Simulation summary

amorphous oxide of Ga and Zn in the atomic ratio 1:1, Ga atom (bonded to 4 O; 3.39 Å from the defect) at interstitial H (charge -1; as H on metal; nearest metals Zn at 1.6 Å, Zn at 1.8 Å, Ga at 2.8 Å, Zn at 2.9 Å and Zn at 2.9 Å); r2SCAN (remark: not checked against measurements; a learned potential made the glass; usually not the lowest form at this charge; without the cell's charged background, about 0.2 eV higher per unit of positive charge; with the core hole its sign may differ); initial-state gallium 1s core-electron binding energy minus its mean value in the film without defects: -0.24 eV; Ga 1s BE shift (initial state only, same atom, defective minus pristine): -0.07 eV
amorphous In-Ga-Zn oxide (In:Ga:Zn = 2:3:1), Ga atom (bonded to 4 O; 3.88 Å from the defect) at an O vacancy (charge 0; the missing O was bonded to 1 In and 2 Ga; nearest metals Ga at 1.6 Å, In at 1.7 Å, Ga at 2.2 Å, Zn at 2.9 Å and In at 3.1 Å); r2SCAN (remark: not checked against measurements; a learned potential made the glass; with the core hole its sign may differ); initial-state gallium 1s core-electron binding energy minus its mean value in the film without defects: 0.22 eV; Ga 1s BE shift (initial state only, same atom, defective minus pristine): 0.01 eV
amorphous In-Ga oxide (In:Ga = 1:5), Ga atom (bonded to 4 O; 3.30 Å from the defect) at interstitial H (charge +1; as a hydroxyl; nearest metals Ga at 2.3 Å, In at 2.6 Å, Ga at 2.7 Å, In at 2.9 Å and In at 2.9 Å); r2SCAN (remark: not checked against measurements; a learned potential made the glass; without the cell's charged background, about 0.2 eV higher per unit of positive charge; with the core hole its sign may differ); initial-state gallium 1s core-electron binding energy minus its mean value in the film without defects: 0.55 eV; Ga 1s BE shift (initial state only, same atom, defective minus pristine): 0.04 eV
amorphous oxide of Ga and Zn in the atomic ratio 5:1, Ga atom (bonded to 6 O; 3.78 Å from the defect) at interstitial H (charge -1; as a hydroxyl; nearest metals Ga at 2.3 Å, Ga at 2.4 Å, Ga at 2.6 Å, Zn at 2.7 Å and Ga at 3.1 Å); r2SCAN (remark: not checked against measurements; a learned potential made the glass; metals trap two of the electrons; without the cell's charged background, about 0.2 eV higher per unit of positive charge; with the core hole its sign may differ); initial-state gallium 1s core-electron binding energy minus its mean value in the film without defects: -0.04 eV; Ga 1s BE shift (initial state only, same atom, defective minus pristine): -0.05 eV
amorphous oxide of In and Ga in the atomic ratio 1:2, Ga atom (bonded to 5 O; to 4 O without the defect; 2.43 Å from the defect) at interstitial H (charge +1; as a hydroxyl; nearest metals Ga at 2.3 Å, Ga at 2.4 Å, In at 2.5 Å, Ga at 3.0 Å and In at 3.0 Å); r2SCAN (remark: not checked against measurements; a learned potential made the glass; without the cell's charged background, about 0.2 eV higher per unit of positive charge; with the core hole its sign may differ); initial-state gallium 1s core-electron binding energy minus its mean value in the film without defects: -0.15 eV; Ga 1s BE shift (initial state only, same atom, defective minus pristine): 0.10 eV
a-InGaZnO (In:Ga:Zn = 1:4:1), Ga atom (bonded to 5 O; 3.66 Å from the defect) at interstitial H (charge +1; as a hydroxyl; nearest metals Ga at 2.4 Å, Ga at 2.4 Å, Ga at 2.8 Å, Zn at 3.0 Å and Ga at 3.1 Å); r2SCAN (remark: not checked against measurements; a learned potential made the glass; without the cell's charged background, about 0.2 eV higher per unit of positive charge; with the core hole its sign may differ); initial-state gallium 1s core-electron binding energy minus its mean value in the film without defects: -0.46 eV; Ga 1s BE shift (initial state only, same atom, defective minus pristine): 0.06 eV
amorphous oxide of In and Ga in the atomic ratio 2:1, Ga atom (bonded to 4 O; 4.00 Å from the defect) at interstitial H (charge -1; as H on metal; nearest metals In at 1.7 Å, In at 2.7 Å, In at 2.9 Å, In at 3.3 Å and In at 3.4 Å); r2SCAN (remark: not checked against measurements; a learned potential made the glass; usually not the lowest form at this charge; includes a lasting rearrangement of the glass; without the cell's charged background, about 0.2 eV higher per unit of positive charge; with the core hole its sign may differ); initial-state gallium 1s core-electron binding energy minus its mean value in the film without defects: -0.14 eV; Ga 1s BE shift (initial state only, same atom, defective minus pristine): -0.16 eV
amorphous In-Ga-Zn oxide (In:Ga:Zn = 1:2:1), Ga atom (bonded to 4 O; 3.69 Å from the defect) at an O vacancy (charge +2; the missing O was bonded to 1 In and 3 Ga; nearest metals In at 2.0 Å, Ga at 2.3 Å, Ga at 2.3 Å, Ga at 2.6 Å and Ga at 3.4 Å); r2SCAN (remark: not checked against measurements; a learned potential made the glass; includes a lasting rearrangement of the glass; without the cell's charged background, about 0.2 eV higher per unit of positive charge; with the core hole its sign may differ); initial-state gallium 1s core-electron binding energy minus its mean value in the film without defects: -0.05 eV; Ga 1s BE shift (initial state only, same atom, defective minus pristine): -0.10 eV